Calculations on Ga1 Hf1 Ni1 (space group P-62m) with r2SCAN meta-GGA yield a mean atomic volume of 15 Å3/atom.